Formula, Symmetry, Method, Result
BaPd2Sb2, "P4/nmm, No. 129", DFT (r2SCAN), volumetric mass density 8.03 g/cm³; energy relative to the most stable decomposition products -32 meV/atom; cohesive energy Ec 3.93 eV/atom; N(EF) 0.51 per eV per atom
Nb5Te2, I4/mmm, r²SCAN+rVV10, volumetric mass density 8.09 g/cm³; energy relative to the most stable decomposition products 19 meV/atom; cohesive energy Ec 5.83 eV/atom; N(EF) 0.89 per eV per atom
CaFe(CO3)2, "P-1, No. 2", r²SCAN+U, volumetric mass density 3.27 g/cm³; energy relative to the most stable decomposition products 1 meV/atom
CaCd4O5, "P-6m2, No. 187", DFT (r2SCAN), volumetric mass density 6.10 g/cm³; energy relative to the most stable decomposition products 65 meV/atom; cohesive energy Ec 3.65 eV/atom
Mn5Fe, "Cmmm, No. 65", DFT (r2SCAN), volumetric mass density 6.77 g/cm³; energy relative to the most stable decomposition products 35 meV/atom; cohesive energy Ec 3.43 eV/atom; N(EF) 0.50 per eV per atom
Ca7AlMo8O32, "P1, No. 1", r²SCANh, volumetric mass density 4.35 g/cm³; energy relative to the most stable decomposition products 61 meV/atom
MnCu48Sn15, "Fmm2, No. 42", DFT (r2SCAN), volumetric mass density 9.09 g/cm³; energy relative to the most stable decomposition products 32 meV/atom; cohesive energy Ec 3.71 eV/atom; N(EF) 0.27 per eV per atom
Ba2Sr2Au3, I213, r²SCAN+rVV10, volumetric mass density 7.42 g/cm³; energy relative to the most stable decomposition products 25 meV/atom; cohesive energy Ec 3.49 eV/atom; N(EF) 0.66 per eV per atom